PBE0-D3(BJ)/SMD//B3LYP-D4 run on the aqueous oxidation of the Si-Si bond of Si(SiH3)2(OH)-SiH3 (a cluster model of silicon) by Br2, 3 further explicit waters, etchant at 1 mol/L, one-step oxidation (remark: this method missed its lab check; a structure keeps a stray imaginary mode) finished: free energy of the pre-reaction complex with respect to the isolated reactants at 25 °C = 17.7 kJ/mol
PBE0-D3(BJ)/SMD//B3LYP-D4 run on aqueous reaction of HF with the hydrogen-terminated Si10 cage that cleaves the SiH(OH)-Si bond at an edge site representing the (100) surface, extra explicit waters: 3, etchant: 1 M, mechanism: associative (remark: this method missed its lab check) finished: free energy of the pre-reaction complex with respect to the isolated reactants at 25 °C = 10.2 kJ/mol, Gibbs free energy of the first intermediate (adduct) relative to the separated reactants at 25 °C = 53.2 kJ/mol, ΔG‡ of TS2 (Si–Si scission, 25 °C) measured from the separated reactants = 72.2 kJ/mol, ΔG(IM2) relative to isolated reactants (bond cleaved, new group on central atom, T = 25 °C) = 60.3 kJ/mol, G_rel of the 3rd TS (2 H transfers, T = 25 °C, separated reactants as reference) = 58.7 kJ/mol, ΔG(separated reactants → product complex) at 25 °C = -49.3 kJ/mol
DLPNO-CCSD(T)/CBS//B3LYP-D4 plus ωB97M-V/SMD solvation run on aqueous-phase B–F bond cleavage in [B(OH)F2-F]⁻ by H2O with assistance from HF, 3 additional explicit water molecules, 1 M etchant, dissociative pathway (remark: this method missed its lab check) finished: free energy of the pre-reaction complex with respect to the isolated reactants at 25 °C = 23.2 kJ/mol, Gibbs energy of the first transition state relative to the separated reactants (B-F breaks and H transfer, 25 °C) = 82.6 kJ/mol, free energy of the bond-cleaved intermediate (no replacement group bound) with respect to the isolated reactants at 25 °C = 79.1 kJ/mol, ΔG(separated reactants → product complex) at 25 °C = 47.0 kJ/mol
ωB97M-V/C-PCM//B3LYP-D4 run on SiH2(SiH3)-SiH3 + 2 HF (aqueous Si–Si cleavage, Si cluster model), reactants plus 3 explicit H2O, preformed etchant complex conc. 1 M, direct non-adduct route (remark: this method missed its lab check) finished: free energy of the pre-reaction complex with respect to the isolated reactants at 25 °C = 38.2 kJ/mol, ΔG‡ relative to separated reactants (Si-F forming, Si-Si breaking, 5 H transfers, 25 °C) = 133.9 kJ/mol, ΔG(separated reactants → product complex) at 25 °C = -44.7 kJ/mol
ωB97M-V/SMD//B3LYP-D4 run on reaction of water with Si(OH)3–CH2SiH3 (model compound for SiC or SiCO) that cleaves the Si–C linkage in aqueous solution, model with 4 extra explicit waters, reacting associatively in pure water (remark: this method missed its lab check) finished: free energy of the pre-reaction complex with respect to the isolated reactants at 25 °C = 13.8 kJ/mol, ΔG(separated reactants → TS1) for Si-O formation with 2 H transfers at 25 °C = 102.9 kJ/mol, ΔG_IM relative to the sum of the isolated reactants (adduct intermediate, T = 25 °C) = 101.9 kJ/mol, free energy of the second transition state (Si–C bond breaking and hydrogen transfer) relative to the isolated reactants at 25 °C = 181.7 kJ/mol, ΔG(separated reactants → product complex) at 25 °C = -63.9 kJ/mol
PBE0-D3(BJ)/SMD//B3LYP-D4 run on hydrolysis of the Sc–O bond in the Sc2O3 cluster model Sc(OH)F(H2O)-OSc(OH)2(H2O) by H2O in aqueous solution, hydrolyzed in pure water, 3 more waters included explicitly (remark: this method missed its lab check; includes the metal's uptake of water; the metal may hold too few waters; forms with a further bridge, which can be much lower, were left out) finished: free energy of the pre-reaction complex with respect to the isolated reactants at 25 °C = -43.4 kJ/mol, Gibbs free energy of activation for Sc–O bond cleavage at 25 °C relative to the separated reactants = -7.3 kJ/mol, ΔG(separated reactants → product complex) at 25 °C = -27.3 kJ/mol
PBE0-D3(BJ)/SMD//B3LYP-D4 run on aqueous cleavage of the Si-O bond of Si(OH)2-O in the ring Si(OH)2O(SiH2O) (a cluster model of strained SiO2) by HF with H3O⁺, associative reaction path, 1 M etchant as a preformed complex, 3 added explicit waters (remark: this method missed its lab check) finished: free energy of the pre-reaction complex with respect to the isolated reactants at 25 °C = 24.5 kJ/mol, ΔG(separated reactants → TS1) for Si-F formation with 2 H transfers at 25 °C = 36.1 kJ/mol, ΔG_IM relative to the sum of the isolated reactants (adduct intermediate, T = 25 °C) = -12.1 kJ/mol, ΔG(separated reactants → product complex) at 25 °C = -95.4 kJ/mol
ωB97M-V/SMD//B3LYP-D4 run on splitting of the silicon model compound SiHF2-SiH3 at the Si-Si bond by HF in water, extra explicit waters: 3, etchant: 1 M, mechanism: associative (remark: this method missed its lab check) finished: free energy of the pre-reaction complex with respect to the isolated reactants at 25 °C = 20.3 kJ/mol, ΔG(separated reactants → TS1) for Si-F formation with 2 H transfers at 25 °C = 27.5 kJ/mol, ΔG_IM relative to the sum of the isolated reactants (adduct intermediate, T = 25 °C) = 10.3 kJ/mol, relative Gibbs free energy of transition state 2 at 25 °C (Si–Si bond cleavage and H transfer, separated reactants taken as zero) = 76.3 kJ/mol, ΔG(separated reactants → product complex) at 25 °C = -102.0 kJ/mol
LC-ωPBE-D3(BJ)/SMD//B3LYP-D4 run on wet-etch step in which aqueous HF2⁻ breaks the Si-N bond of the SiCN cluster model Si(CH3)(NH2)2-NHSiH3, extra explicit waters: 3, etchant: 1 M, mechanism: associative (remark: this method missed its lab check) finished: free energy of the pre-reaction complex with respect to the isolated reactants at 25 °C = 18.1 kJ/mol, G(TS1) − G(separated reactants) for Si–F formation at 25 °C = 37.3 kJ/mol, Gibbs free energy of the first intermediate (adduct) relative to the separated reactants at 25 °C = -21.4 kJ/mol, G_rel of intermediate 2 (adduct, 25 °C, reference: reactants at infinite separation) = 52.6 kJ/mol, G(INT3, adduct) − G(separated reactants) at 25 °C = 12.0 kJ/mol, Gibbs free energy of the fourth transition state (Si-N bond cleavage) relative to the separated reactants at 25 °C = 24.0 kJ/mol
r2SCAN-D4/SMD//B3LYP-D4 run on the aqueous cleavage of the Sn-O bond of Sn(OH)3-OSi(OH)3 (a cluster model of a silicate of Sn) by HCl, 3 further explicit waters, etchant at 1 mol/L, its parts already together, a path on which the metal first binds the new group (remark: this method missed its lab check; includes the metal's uptake of water; the metal may hold too few waters; forms with a further bridge, which can be much lower, were left out) finished: free energy of the pre-reaction complex with respect to the isolated reactants at 25 °C = -68.6 kJ/mol, G(TS1) − G(separated reactants) for Sn–Cl formation at 25 °C = -33.2 kJ/mol, free-energy difference at 25 °C (first intermediate, with the bond intact and a non-water entering group attached to the metal, minus separated reactants) = -88.2 kJ/mol, Gibbs free energy of TS2 (2 H transfers) relative to the separated reactants at 25 °C = -61.5 kJ/mol, ΔG of the second intermediate vs. separated reactants (bond intact, new ligand other than H2O on the metal, 25 °C) = -60.4 kJ/mol, Gibbs free energy of TS3 (Sn-O bond cleavage) relative to the separated reactants at 25 °C = -42.4 kJ/mol
ωB97M-V/SMD//B3LYP-D4 run on Si–H bond-breaking reaction of the model silicon cluster SiH(SiH3)2-H with H2F3⁻ in water, extra explicit waters: 3, etchant: 1 M, mechanism: associative (remark: this method missed its lab check) finished: free energy of the pre-reaction complex with respect to the isolated reactants at 25 °C = 28.8 kJ/mol, ΔG(separated reactants → TS1) for Si-F formation with 2 H transfers at 25 °C = 69.8 kJ/mol, ΔG_IM relative to the sum of the isolated reactants (adduct intermediate, T = 25 °C) = 64.6 kJ/mol, Gibbs free energy of TS2 (Si–H cleavage and 2 H transfers) relative to the separated reactants at 25 °C = 80.4 kJ/mol, ΔG(separated reactants → product complex) at 25 °C = -43.6 kJ/mol
PBE0-D3(BJ)/SMD//B3LYP-D4 run on ethylenediamine-assisted hydrolysis of the Si–N bond in the silicon nitride cluster model Si(NHSiH3)3-NH2 in aqueous solution, extra explicit waters: 3, etchant: 1 M, mechanism: associative (remark: this method missed its lab check) finished: free energy of the pre-reaction complex with respect to the isolated reactants at 25 °C = 15.0 kJ/mol, Gibbs free energy difference ΔG at 25 °C of transition state 1 (Si-O formation accompanied by H transfer) with respect to the sum of the isolated reactants = 57.8 kJ/mol, Gibbs free energy of the first intermediate (adduct) relative to the separated reactants at 25 °C = 50.7 kJ/mol, ΔG(separated reactants → TS2) at 25 °C (H transfer) = 52.6 kJ/mol, G_rel of intermediate 2 (adduct, 25 °C, reference: reactants at infinite separation) = 17.1 kJ/mol, ΔG(separated reactants → product complex) at 25 °C = -45.4 kJ/mol
DLPNO-CCSD(T)/CBS//B3LYP-D4 plus ωB97M-V/SMD solvation run on Si–Si bond rupture on H₂O attack in aqueous medium (silicon represented by the cluster Si(SiH3)2(OH)–SiH3), 2 additional explicit water molecules, pure water, direct pathway without an adduct (remark: this method missed its lab check) finished: free energy of the pre-reaction complex with respect to the isolated reactants at 25 °C = 18.6 kJ/mol, ΔG‡ relative to separated reactants (Si-O forming, Si-Si breaking, 4 H transfers, 25 °C) = 136.9 kJ/mol, ΔG(separated reactants → product complex) at 25 °C = -65.0 kJ/mol
ωB97M-V/SMD//B3LYP-D4 run on nucleophilic cleavage by F⁻ of the Si–N bond in the Si(OH)3-NHSiH3 cluster model of Si3N4 in aqueous media, 1 further explicit water, etchant at 1 mol/L, associative path (remark: this method missed its lab check; with so few waters the separated reactants lie too high, so the etchant seems too reactive) finished: free energy of the pre-reaction complex with respect to the isolated reactants at 25 °C = -13.4 kJ/mol, G(TS1) − G(separated reactants) for Si–F formation at 25 °C = 2.4 kJ/mol, Gibbs free energy of the first intermediate (adduct) relative to the separated reactants at 25 °C = -13.8 kJ/mol, G_rel of intermediate 2 (adduct, 25 °C, reference: reactants at infinite separation) = 33.9 kJ/mol, ΔG(separated reactants → product complex) at 25 °C = -26.4 kJ/mol
PBE0-D3(BJ)/SMD//B3LYP-D4 run on wet-etch step in which aqueous OH⁻ breaks the Zr-O bond of the ZrO2 cluster model ZrF3-OZr(OH)3, 3 additional explicit water molecules, 1 M etchant, hydrolysis (remark: this method missed its lab check; includes the metal's uptake of water; the metal may hold too few waters; forms with a further bridge, which can be much lower, were left out) finished: free energy of the pre-reaction complex with respect to the isolated reactants at 25 °C = -115.1 kJ/mol, Gibbs free energy of activation for Zr–O bond cleavage at 25 °C relative to the separated reactants = -59.8 kJ/mol, ΔG(separated reactants → product complex) at 25 °C = -98.3 kJ/mol
r2SCAN-D4/SMD//B3LYP-D4 run on aqueous oxidation of the Ge-Ge bond of GeH3-GeH3 (a cluster model of germanium) by peracetic acid, oxidation by a one-step mechanism, 1 mol dm⁻³ etchant, 3 explicit water molecules added (remark: this method missed its lab check) finished: free energy of the pre-reaction complex with respect to the isolated reactants at 25 °C = 24.5 kJ/mol, Gibbs energy of the transition state relative to the separated reactants (2 Ge-O bonds form, Ge-Ge breaks and O-O breaks, 25 °C) = 96.2 kJ/mol, ΔG(separated reactants → product complex) at 25 °C = -324.1 kJ/mol
ωB97M-V/SMD//B3LYP-D4 run on Y-O bond breaking by HF(aq) in Y2O3 modeled as an Y(OH)2(H2O)-OY(OH)2(H2O) cluster, plus 3 explicit H2O, etchant conc. 1 M, route beginning with attachment of the incoming group to the metal (remark: this method missed its lab check; includes the metal's uptake of water; the metal may hold too few waters; forms with a further bridge, which can be much lower, were left out) finished: free energy of the pre-reaction complex with respect to the isolated reactants at 25 °C = -102.7 kJ/mol, G(TS1) − G(separated reactants) for Y–F formation at 25 °C = -85.1 kJ/mol, Gibbs free energy of the intermediate (bond intact, new non-water ligand on the metal) relative to the separated reactants at 25 °C = -121.0 kJ/mol, ΔG(isolated reactants → transition state 2) for cleavage of the Y–O bond at 25 °C = -80.8 kJ/mol, ΔG(separated reactants → product complex) at 25 °C = -89.7 kJ/mol
ωB97M-V/C-PCM//B3LYP-D4 run on the aqueous cleavage of the In-As bond of InCl2(H2O)-AsH2 (a cluster model of InAs) by OH⁻, 3 further explicit waters, etchant at 1 mol/L, hydrolysis (remark: this method missed its lab check; includes the metal's uptake of water; the metal may hold too few waters) finished: free energy of the pre-reaction complex with respect to the isolated reactants at 25 °C = -59.4 kJ/mol, Gibbs energy of the first transition state relative to the separated reactants (3 H transfers, 25 °C) = 57.6 kJ/mol, ΔG(intermediate) vs. separated reactants (bond intact, no new ligand on the metal except H2O, 25 °C) = 1.8 kJ/mol, ΔG(isolated reactants → transition state 2) for cleavage of the In–As bond at 25 °C = -2.4 kJ/mol, ΔG(separated reactants → product complex) at 25 °C = -25.0 kJ/mol
ωB97M-V/SMD//B3LYP-D4 run on oxidation of the Si–Ge bond in Si(OSiH3)3-GeH3 (a cluster model of SiGe beneath its native oxide) by HO2⁻ in aqueous solution, with 3 extra water molecules treated explicitly, 1 mol L⁻¹ etchant, oxidation via a multistep mechanism (remark: this method missed its lab check) finished: free energy of the pre-reaction complex with respect to the isolated reactants at 25 °C = 23.8 kJ/mol, ΔG_IM relative to the sum of the isolated reactants (adduct intermediate, T = 25 °C) = -9.4 kJ/mol, G_rel of TS2 (Ge–O formation, Si–Ge and O–O scission, H-transfer, 25 °C, zero at isolated reactants) = 30.6 kJ/mol, ΔG(separated reactants → product complex) at 25 °C = -474.7 kJ/mol
LC-ωPBE-D3(BJ)/SMD//B3LYP-D4 run on aqueous cleavage of the Si-C bond of Si(OH)3-CH2SiH3 (a cluster model of SiC or SiCO) by HF with H3O⁺, 3 further explicit waters, etchant at 1 mol/L, its parts already together, dissociative path (remark: this method missed its lab check) finished: free energy of the pre-reaction complex with respect to the isolated reactants at 25 °C = 26.1 kJ/mol, free energy of activation for step 1 (hydrogen transfer) relative to the separate reactants at 25 °C = 152.8 kJ/mol, Gibbs free energy of the first intermediate (bond intact) relative to the separated reactants at 25 °C = 140.6 kJ/mol, G(INT2) − G(separated reactants) at 25 °C (bond cleaved, no new bond in its place) = 122.5 kJ/mol, ΔG(separated reactants → product complex) at 25 °C = -72.8 kJ/mol
ωB97M-V/SMD//B3LYP-D4 run on reaction in which HOCl oxidises the Ge–Ge bond of the germanium model fragment GeH2(GeH3)-GeH3 in an aqueous medium, oxidation by a one-step mechanism, 1 mol dm⁻³ etchant, 3 explicit water molecules added (remark: this method missed its lab check) finished: free energy of the pre-reaction complex with respect to the isolated reactants at 25 °C = 26.4 kJ/mol, Gibbs energy of the transition state relative to the separated reactants (2 Ge-O bonds form, Ge-Ge breaks, O-Cl breaks and H transfer, 25 °C) = 145.7 kJ/mol, ΔG(separated reactants → product complex) at 25 °C = -267.1 kJ/mol
ωB97M-V/SMD//B3LYP-D4 run on aqueous cleavage of the Ge-Ge bond of GeH2(GeH3)-GeH3 (a cluster model of germanium) by water (helped by ethylenediamine), 3 extra explicit H2O, [etchant] = 1 M, direct route, no adduct (remark: this method missed its lab check) finished: free energy of the pre-reaction complex with respect to the isolated reactants at 25 °C = 23.0 kJ/mol, ΔG of the intermediate vs. separated reactants (bond broken, new group bound to the center, 25 °C) = 100.7 kJ/mol, ΔG(separated reactants → TS2) at 25 °C (H transfer) = 129.3 kJ/mol, ΔG(separated reactants → product complex) at 25 °C = 40.2 kJ/mol
PBE0-D3(BJ)/SMD//B3LYP-D4 run on the aqueous cleavage of the Si-Si bond of Si(SiH3)2(OH)-SiH3 (a cluster model of silicon) by F⁻, 6 further explicit waters, etchant at 1 mol/L, associative path (remark: this method missed its lab check) finished: free energy of the pre-reaction complex with respect to the isolated reactants at 25 °C = 10.4 kJ/mol, G(TS1) − G(separated reactants) for Si–F formation at 25 °C = 52.3 kJ/mol, Gibbs free energy of the first intermediate (adduct) relative to the separated reactants at 25 °C = 34.0 kJ/mol, ΔG(IM2) relative to isolated reactants (bond cleaved, new group on central atom, T = 25 °C) = 57.1 kJ/mol, ΔG(separated reactants → product complex) at 25 °C = -48.5 kJ/mol
LC-ωPBE-D3(BJ)/SMD//B3LYP-D4 run on Si–N bond cleavage in the silicon oxynitride cluster model Si(OSiH3)3-NHSiH3 by H3PO4 in aqueous solution, extra explicit waters: 3, etchant: 1 M, mechanism: associative (remark: this method missed its lab check) finished: free energy of the pre-reaction complex with respect to the isolated reactants at 25 °C = 26.6 kJ/mol, G(TS1) − G(separated reactants) for Si–O formation at 25 °C = 52.5 kJ/mol, ΔG_IM relative to the sum of the isolated reactants (adduct intermediate, T = 25 °C) = 10.3 kJ/mol, ΔG(isolated reactants → transition state 2) for cleavage of the Si–N bond at 25 °C = 19.4 kJ/mol, ΔG(separated reactants → product complex) at 25 °C = -20.5 kJ/mol
r2SCAN-D4/SMD//B3LYP-D4 run on In-As bond breaking by H2SO4(aq) in InAs modeled as an In(OH)2(H2O)-AsH2 cluster, 3 extra explicit H2O, [preassociated etchant] = 1 M, via initial coordination of the entering group to the metal (remark: this method missed its lab check; includes the metal's uptake of water; the metal may hold too few waters) finished: free energy of the pre-reaction complex with respect to the isolated reactants at 25 °C = -89.0 kJ/mol, free-energy difference at 25 °C (first intermediate, with the bond intact and a non-water entering group attached to the metal, minus separated reactants) = -97.5 kJ/mol, Gibbs free energy of TS2 (2 H transfers) relative to the separated reactants at 25 °C = -15.0 kJ/mol, ΔG of the second intermediate vs. separated reactants (bond intact, new ligand other than H2O on the metal, 25 °C) = -56.5 kJ/mol, ΔG(isolated reactants → TS3) at 25 °C with the In-O bond forming in TS3 = -44.8 kJ/mol, ΔG(separated reactants → Int3, 25 °C) with the bond unbroken and a new metal-bound group other than H₂O = -52.6 kJ/mol
r2SCAN-D4/SMD//B3LYP-D4 run on neutral hydrolysis of the Si–N bond in SiH3-NHSiH3 (a cluster model of H-rich nitride or polysilazane) in aqueous solution, model with 3 extra explicit waters, reacting associatively in pure water (remark: this method missed its lab check) finished: free energy of the pre-reaction complex with respect to the isolated reactants at 25 °C = 19.0 kJ/mol, ΔG(separated reactants → TS1) for Si-O formation with 4 H transfers at 25 °C = 82.3 kJ/mol, Gibbs free energy of the first intermediate (adduct) relative to the separated reactants at 25 °C = 8.5 kJ/mol, Gibbs free energy of TS2 (Si–O bond formation) relative to the separated reactants at 25 °C = 86.3 kJ/mol, G_rel of intermediate 2 (adduct, 25 °C, reference: reactants at infinite separation) = 67.3 kJ/mol, ΔG(separated reactants → product complex) at 25 °C = -11.4 kJ/mol
ωB97M-V/SMD//B3LYP-D4 run on Sn silicate Sn-O scission by HF with H3O⁺ (aqueous, cluster model Sn(OH)3-OSi(OH)3), 3 extra explicit H2O, [preassociated etchant] = 1 M, via initial coordination of the entering group to the metal (remark: this method missed its lab check; includes the metal's uptake of water; the metal may hold too few waters; forms with a further bridge, which can be much lower, were left out) finished: free energy of the pre-reaction complex with respect to the isolated reactants at 25 °C = -63.2 kJ/mol, G(TS1) − G(separated reactants) for Sn–F formation at 25 °C = -23.8 kJ/mol, free-energy difference at 25 °C (first intermediate, with the bond intact and a non-water entering group attached to the metal, minus separated reactants) = -96.5 kJ/mol, ΔG of the second intermediate vs. separated reactants (bond intact, new ligand other than H2O on the metal, 25 °C) = -64.3 kJ/mol, Gibbs free energy of TS3 (Sn-O bond cleavage) relative to the separated reactants at 25 °C = -25.3 kJ/mol, ΔG(separated reactants → product complex) at 25 °C = -70.2 kJ/mol
ωB97M-V/SMD//B3LYP-D4 run on the aqueous cleavage of the Si-C bond of Si(OH)3-CH3 (a cluster model of a low-k organosilicate) by F⁻, 3 further explicit waters, etchant at 1 mol/L, associative path (remark: this method missed its lab check) finished: free energy of the pre-reaction complex with respect to the isolated reactants at 25 °C = 5.5 kJ/mol, G(TS1) − G(separated reactants) for Si–F formation at 25 °C = 55.9 kJ/mol, ΔG_IM relative to the sum of the isolated reactants (adduct intermediate, T = 25 °C) = 49.3 kJ/mol, free energy of the second transition state (Si–C bond breaking and hydrogen transfer) relative to the isolated reactants at 25 °C = 158.2 kJ/mol, ΔG(separated reactants → product complex) at 25 °C = -60.7 kJ/mol
ωB97M-V/C-PCM//B3LYP-D4 run on ethylenediamine-assisted hydrolysis of the Si–N bond in the silicon nitride cluster model Si(NH2)3-NH2 in aqueous solution, extra explicit waters: 3, etchant: 1 M, mechanism: associative (remark: this method missed its lab check) finished: free energy of the pre-reaction complex with respect to the isolated reactants at 25 °C = 30.9 kJ/mol, Gibbs free energy difference ΔG at 25 °C of transition state 1 (Si-O formation accompanied by H transfer) with respect to the sum of the isolated reactants = 68.0 kJ/mol, Gibbs free energy of the first intermediate (adduct) relative to the separated reactants at 25 °C = 63.0 kJ/mol, ΔG(separated reactants → TS2) at 25 °C (H transfer) = 65.9 kJ/mol, G_rel of intermediate 2 (adduct, 25 °C, reference: reactants at infinite separation) = 18.4 kJ/mol, Gibbs free energy of TS3 (Si-N bond cleavage) relative to the separated reactants at 25 °C = 19.7 kJ/mol
PBE0-D3(BJ)/SMD//B3LYP-D4 run on H3PO4-assisted hydrolysis of the Si–H bond of the silicon cluster model Si(SiH3)3-H in aqueous solution, 3 extra explicit H2O, [etchant] = 1 M, direct route, no adduct (remark: this method missed its lab check) finished: free energy of the pre-reaction complex with respect to the isolated reactants at 25 °C = 26.1 kJ/mol, free energy barrier measured from the isolated reactants at 25 °C for forming Si–O and breaking Si–H with 4 H transfers = 140.5 kJ/mol, ΔG(separated reactants → product complex) at 25 °C = -6.4 kJ/mol
PBE0-D3(BJ)/SMD//B3LYP-D4 run on the aqueous cleavage of the Si-Ge bond of Si(GeH3)3-GeH3 (a cluster model of SiGe) by OH⁻, 3 further explicit waters, etchant at 1 mol/L, associative path (remark: this method missed its lab check) finished: free energy of the pre-reaction complex with respect to the isolated reactants at 25 °C = 30.4 kJ/mol, G(TS1) − G(separated reactants) for Si–O formation at 25 °C = 61.9 kJ/mol, Gibbs free energy of the first intermediate (adduct) relative to the separated reactants at 25 °C = 42.8 kJ/mol, ΔG(IM2) relative to isolated reactants (bond cleaved, new group on central atom, T = 25 °C) = 42.3 kJ/mol, free energy of the third activated complex (H transfer) relative to the sum of the individual reactant free energies at 25 °C = 44.8 kJ/mol, ΔG(separated reactants → product complex) at 25 °C = -28.2 kJ/mol
LC-ωPBE-D3(BJ)/SMD//B3LYP-D4 run on aqueous cleavage of the Sn-O bond of Sn(OH)3-OGa(OH)2(H2O) (a cluster model of an oxide of In, Ga, Zn or Sn, such as IGZO or ITO) by HF with H3O⁺, 3 extra explicit H2O, [preassociated etchant] = 1 M, via initial coordination of the entering group to the metal (remark: this method missed its lab check; includes the metal's uptake of water; the metal may hold too few waters; forms with a further bridge, which can be much lower, were left out) finished: free energy of the pre-reaction complex with respect to the isolated reactants at 25 °C = -80.6 kJ/mol, G(TS1) − G(separated reactants) for Sn–F formation at 25 °C = -44.9 kJ/mol, free-energy difference at 25 °C (first intermediate, with the bond intact and a non-water entering group attached to the metal, minus separated reactants) = -114.5 kJ/mol, ΔG of the second intermediate vs. separated reactants (bond intact, new ligand other than H2O on the metal, 25 °C) = -58.9 kJ/mol, Gibbs free energy of TS3 (Sn-O bond cleavage) relative to the separated reactants at 25 °C = -59.1 kJ/mol, ΔG(separated reactants → product complex) at 25 °C = -107.6 kJ/mol